{"compound": "Ba₂NpRuO₆", "space_group": "Fm3̄m", "method": "r2SCAN+U", "ħω_p [eV]": 1.47, "Fermi velocity vF (rms) [×10⁵ m/s]": 2.37, "resistivity–mean free path product (ρλ) [×10⁻¹⁶ Ω m²]": 58.9, "spin polarization of the current [%]": 100}
{"compound": "Sr₃AuGa₃Ge₂", "space_group": "P6̄2m", "method": "r2SCAN", "DOS(EF) (with SOC) [per eV per atom]": 0.21}
{"compound": "CsHgScCl₆", "space_group": "P312", "method": "r2SCAN+rVV10", "shortest Sc–Cl distance [Å]": 2.50, "shortest Hg–Cl distance [Å]": 2.67, "shortest Cs–Cl distance [Å]": 3.43}
{"compound": "Zr₂FeP₂", "space_group": "C2/m", "method": "r2SCAN", "iron electric field gradient (Vzz) [×10²¹ V/m²]": 9.03, "EFG asymmetry (Fe)": 0.10}
{"compound": "Ag2CdSnSe3S", "space_group": "Cm", "method": "r2SCAN+rVV10", "me* at 5° from a [mₑ]": 0.066, "electron effective mass along b [mₑ]": 0.073, "me* at 5° from the ab-plane normal [mₑ]": 0.099}
{"compound": "Ag₂SbTeSe₄", "space_group": "C2/c", "method": "HSE06", "computed band gap [eV]": 0.0}
{"compound": "Fr3CrF7", "space_group": "Pbam", "method": "r2SCAN+U", "average net Bader charge per Fr atom [e]": 0.94, "average net Bader charge per Cr atom [e]": 2.32, "average net Bader charge per F atom [e]": -0.74}
{"compound": "ScZrCu4Ga2", "space_group": "P-6m2", "method": "r2SCAN", "average volume per atom [Å³ per atom]": 15}